Calculated properties

With GGA-PBEsol, we obtain for monoclinic CoNiCuAl₃ (space group Pm) ((010) in-plane biaxial strain of -1.5%) a longest Al bond length in the first coordination shell of 3.011 Å and a lattice strain perpendicular to the (010) planes of 2.040 %.
With PBE+D4, we obtain for orthorhombic CaAgO₂ (space group Cmme) a formation energy of -1.61 eV per atom.
With r²SCAN, we obtain for InGa4AlSb6 (space group P3m1) (remark: doubtful: the gap is so narrow that the bands may be crossed or inverted) a calculated energy band gap of 0.11 eV.
Calculations on a freestanding sheet of Sn₃PbO₄ with GGA-PBEsol yield a lowest ω_opt(Γ) (< 0 if imaginary) of 53.15 1/cm.
Calculations on trigonal PbSiP₂ (space group P3m1) (8 GPa) with r²SCAN+rVV10 yield a cell volume per atom of 22.1 Å³/atom.
Calculations on cubic potassium hexabromoselenate (K₂SeBr₆) (space group Fm3̄m) (+1% uniaxial deformation along [111]) with PBE+D3 (remark: doubtful) yield a hole effective mass m_h* harmonically averaged over directions of 1.067 m0.
With GFN1-xTB (tight binding), we obtain for InGaAlP3 (space group P3m1) (started as P3m1 (form 2)) an energy per atom referenced to form 1 in space group P3m1 of -14.21 meV/atom.
Calculations on YSc2N3 (space group P-3m1) with GGA-PBE yield an a-axis lattice constant of 3.288 Å, a lattice constant c of 8.047 Å, a density of 4.868 g/cm³ and a mean NN distance of 2.309 Å.
Calculations on orthorhombic Hf₂ZrGeO₈ (space group Pmm2) with AM05 yield a cell volume per atom of 10.7 Å³/atom.
Calculations on rhombohedral MgSn₇O₈ (space group R3m) with GGA-PBE yield a density of 4.984 g/cm³, a mean NN distance of 2.175 Å, an a-axis lattice constant of 3.356 Å and an avg. NN distance at the Sn site (4 neighbors) of 2.495 Å.
Calculations on rhombohedral CsK₃Cl₄ (space group R3̄m) (-0.8% uniaxial deformation along [112̄0]) with SevenNet-l3i5+D3(BJ) (machine-learned potential) yield a cell volume per atom of 33.2 Å³/atom.
With GGA-PBE, we obtain for rhombohedral CaMnO₂ (space group R3̄m) (cell parameters taken from EuMnO₂) a maximum site-projected spin moment of 4.472 μ_B.
With AM05, we obtain for CaCoNiBi2 (space group I-4m2) a cell volume per atom of 22.0 Å³/atom.
With DFT-LDA, we obtain for TlSe-type InGaSe2 (space group I4/mcm) a cell volume per atom of 23.8 Å³/atom.
With GGA-PBE, we obtain for HfNb2VO8 (space group Cmmm) a magnetic moment of 0.23 μB/atom.
Calculations on monoclinic WReSeTe₃ (space group Pm) with LAK yield a calculated energy band gap of 0.00 eV.